An ultrathin sheet of Sb$_2$Se$_2$Te (R$\bar{3}$m) (layer count 1) was studied in r²SCAN+rVV10, where its electron affinity equals 4.52 eV. Within GGA-PBE, the (100) surface plane of TiWO$_5$ (Pmn2$_1$) (film thickness 7.6 Å) is found to have an electron affinity of 4.70 eV. Within LDA, the (010) surface plane of aluminum niobate (Pnc2) (film thickness 4.6 Å) is found to have an electron affinity of 5.09 eV. The (11$\bar{2}$0) surface plane of GeSi$_3$ (R3m) (hydrogen-terminated film, 7.8 Å thick) was studied in rev-vdW-DF2, where its electron affinity equals 3.64 eV. The (100) surface plane of Na$_3$Ag$_2$Cl$_5$ (C2/m) (film thickness 17.2 Å) was studied in GGA-PBE, where its electron affinity equals 4.27 eV. The (010) surface of TaVO5 (P21/m) (9.3 Å film) was studied in r²SCAN, where its electron affinity equals 5.16 eV. The (001) surface plane of lead iodide (P4$_2$/mnm) (film thickness 7.1 Å) was studied in GGA-PBE, where its electron affinity equals 4.05 eV. The (100) surface plane of Ga$_2$PAs (P$\bar{4}$m2) (film thickness 13.7 Å) was studied in GGA-PBEsol, where its electron affinity equals 4.34 eV. Within GGA-PBE, an ultrathin sheet of Bi$_4$SSe$_5$ (remark: doubtful) is found to have an electron affinity of 4.89 eV. The (10$\bar{1}$0) surface plane of hexagonal diamond silicon (P6$_3$/mmc) (hydrogen-terminated film, 13.3 Å thick) was studied in HSEsol, where its electron affinity equals 3.63 eV. The (11-20) surface of Na2TaNbO6 (R-3) (8.3 Å film) was studied in GGA-PBE, where its electron affinity equals 3.90 eV. Within GGA-PBE, the (100) surface plane of HZO (C2/m) (film thickness 11.8 Å) (remark: doubtful: the cell's symmetry or starting geometry may have kept it from a lower structure) is found to have an electron affinity of 3.15 eV. The (010) surface plane of Si$_2$GeN$_4$ (P2$_1$/m) (film thickness 7.5 Å) was studied in HSE06, where its electron affinity equals 4.59 eV. An ultrathin sheet of Bi$_2$OS$_2$ (P4/nmm) (2 monolayers) was studied in PBE+D3(BJ), where its electron affinity equals 4.36 eV. Within GGA-PBE, the (11-20) surface of Zn3SSe2 (P3m1) (6.0 Å film) is found to have an electron affinity of 3.74 eV. Within HSEsol, the (110) surface plane of zinc-blende aluminum arsenide (film thickness 4.0 Å) is found to have an electron affinity of 3.53 eV. Experiment gives AlAs (zincblende, F-43m) an electron affinity of 3.51 eV (298 K). Within rSCAN, an ultrathin sheet of WSSe (R3m) (layer count 1) (remark: doubtful) is found to have an electron affinity of 3.36 eV. Within GGA-PBE, the (11$\bar{2}$0) surface plane of CuPt-ordered InGaAs$_2$ (R3m) (film thickness 4.2 Å) is found to have an electron affinity of 3.54 eV. Within GGA-PBE, the (001) surface of Ba2HfO4 (I4/mmm) (13.5 Å film) is found to have an electron affinity of 0.95 eV. An ultrathin sheet of ZnGeBr$_6$ (R3) (2 monolayers) was studied in PBE+D3(BJ), where its electron affinity equals 5.50 eV. An ultrathin sheet of TiSn$_2$S$_6$ was studied in GGA-PBEsol, where its electron affinity equals 5.83 eV. Within PBE0@PBE, the (110) surface plane of silica (C222$_1$) (film thickness 4.3 Å) is found to have an electron affinity of 1.87 eV. As measured, SiO2 (amorphous) has an electron affinity of 0.9 eV (300 K, approximate). Within GGA-PBE, the (110) surface plane of lithium oxide (Fm$\bar{3}$m) (film thickness 13.1 Å) is found to have an electron affinity of 1.43 eV. Within LDA+SOC, the (110) surface plane of B2 cesium bromide (film thickness 18.0 Å) is found to have an electron affinity of 1.60 eV. Within GGA-PBEsol, a sheet of GeSb2Te4 is found to have an electron affinity of 4.13 eV. Within HSE06@PBE, the (010) surface plane of Ga$_2$AlPAs$_2$ (Cm) (film thickness 7.9 Å) is found to have an electron affinity of 3.81 eV. The (11$\bar{2}$0) surface plane of GaAlNP (P3m1) (film thickness 8.9 Å) was studied in rSCAN, where its electron affinity equals 4.57 eV. An ultrathin sheet of SnGeSeTe (Pmc2$_1$) (2 monolayers) was studied in GGA-PBE (remark: doubtful), where its electron affinity equals 3.42 eV. A sheet of Bi2Te3 (R-3m) (1 layer) was studied in LDA, where its electron affinity equals 4.56 eV. As measured, Bi2Te3 (R-3m) has an electron affinity of 5.2 eV. Within HSE03, the (110) surface plane of rutile titanium dioxide (P4$_2$/mnm) (film thickness 9.7 Å) is found to have an electron affinity of 5.72 eV. Experimentally, TiO2 (rutile, P42/mnm) has an electron affinity of 4 eV (single crystal, derived from Au barrier height, assuming effective mass 9 m0, Au Schottky barrier). The (111) surface plane of vacancy-ordered double perovskite rubidium hexachloropalladate (Fm$\bar{3}$m) (film thickness 11.4 Å) was studied in GGA-PBEsol, where its electron affinity equals 5.32 eV. Within LDA, an ultrathin sheet of SnGeSe$_2$ is found to have an electron affinity of 4.16 eV.